Calculated properties

r2SCAN gives titanium-site vanadium in L21 TiCu2Al (25% V doping) an electronic density of states near the Fermi level (within about 0.4 eV) of 0.436 states/eV per atom, a spin polarization around the Fermi energy of 24.73 % and a maximum atom-resolved spin moment of 2.184 μB.
HSE06 gives the (0 1 0) surface of Sn5GeSe6 (C2/m, monoclinic) (6.2 Å thick film) a calculated band gap Eg of 0.00 eV.